Computed values

1. BaMn2O6Sn (P4/mmm), external pressure of 6 GPa: DFT (r2SCAN) net magnetic moment 0.60 μB/atom